Calculations on Zr3SeCl7 in P3m1 with r2SCAN+rVV10 shifted to the HSE06 gap yield a refractive index at long wavelengths of 2.34, an electronic permittivity of 5.48, a refractive index at 589 nm of 2.33, a birefringence at long wavelengths of 0.420, a birefringence at 589 nm of 0.278 and an onset of direct absorption at 1 per μm of 1.37 eV.
With DFT (r2SCAN), we obtain for Li₂Ti₂Ni₂GaAl in P-4m2 a mean Bader basin volume (Li) of 2.9 Å³, a mean Bader basin volume (Ti) of 11.3 Å³, a mean Bader basin volume (Ni) of 21.6 Å³, a mean Bader basin volume (Ga) of 18.4 Å³ and a mean Bader basin volume (Al) of 11.3 Å³.
Calculations on Li₂SrAsH in Cmcm with r2SCAN shifted to the HSE06 gap yield a refractive index at 589 nm (along a) of 2.80, a refractive index at 589 nm (along b) of 2.88 and a refractive index at 589 nm (along c) of 3.01.
With r2SCAN shifted to the HSE06 gap, we obtain for Ba₃Ga₂TiO₈ in P-3m1 a refractive index at 589 nm (across c) of 2.00 and a refractive index at 589 nm (along c) of 2.06.
Calculations on Mg₂AuZn in Fm-3m with DFT (r2SCAN) yield an energy of formation of -0.36 eV per atom.
With r2SCAN+U, we obtain for TiSb₃(PO₄)₆ in R3 an elastic constant (C11) of 109 GPa, an elastic constant (C12) of 17.0 GPa, an elastic constant (C13) of 39.5 GPa, an elastic constant (C33) of 83.8 GPa, an elastic constant (C44) of 54.7 GPa and an elastic constant (C14) of -4.8 GPa.
With r2SCAN+rVV10, we obtain for AgBIF4 in C2/m an energy above hull of 38 meV/atom, a cohesive energy of 4.21 eV/atom, a density of 4.70 g/cm³ and a formation energy with spin-orbit coupling of -2.137 eV/atom.
Calculations on Ba₃InSn₈ in P3m1 with DFT (r2SCAN) yield a permittivity at 633 nm (ε1) of -13 and a permittivity at 633 nm (ε2) of 24.
Calculations on YRhGaAl₄ in P4/mmm with DFT (r2SCAN) yield a plasma frequency of 4.88 eV, a rms Fermi velocity of 8.08 ×10⁵ m/s, a resistivity times mean free path of 17.5 ×10⁻¹⁶ Ω m², a lowest plasma frequency of 3.75 eV, a highest plasma frequency of 5.36 eV and a resistivity times mean free path along best axis of 14.8 ×10⁻¹⁶ Ω m².
Calculations on TiCu5Au6 in Immm with DFT (r2SCAN) yield a mean Bader basin volume (Ti) of 9.5 Å³, a mean Bader basin volume (Cu) of 11.1 Å³ and a mean Bader basin volume (Au) of 19.0 Å³.
With hybrid DFT (HSE06), we obtain for MoC₃OS₂Cl₇ in Pc a theoretical band gap of 2.42 eV.
With DFT (r2SCAN), we obtain for VCr₃Pd₁₂ in P4/mmm a mean Bader basin volume (V) of 10.1 Å³, a mean Bader basin volume (Cr) of 10.8 Å³ and a mean Bader basin volume (Pd) of 16.1 Å³.
Calculations on PdSi₆₄ in R-3m with DFT (r2SCAN) yield a mean Bader charge (Pd) of -0.70 e and a mean Bader charge (Si) of 0.01 e.
Calculations on TaNb₃Ru₄ in P4/mmm with DFT (r2SCAN) yield a mean interband ε2 from 800 to 2500 nm of 41.
Calculations on Dion–Jacobson layered perovskite CsBiNb₂O₇ with DFT (r2SCAN) yield an electrons per atom (filled shells, Nb 4d) of 2.6, a band centre from the valence band top (filled shells, Nb 4d) of -3.37 eV, an electrons per atom (filled shells, O 2p) of 4.9 and a band centre from the valence band top (filled shells, O 2p) of -2.13 eV.
Calculations on Ag₂Au₄Ga₃ in Cmce with DFT (r2SCAN) yield a states at the Fermi level per eV per atom of its element (Ag 4d) of 0.049, a states at the Fermi level per eV per atom of its element (Au 5d) of 0.098, a states at the Fermi level per eV per atom of its element (Ga 4s) of 0.11 and a states at the Fermi level per eV per atom of its element (Ga 4p) of 0.43.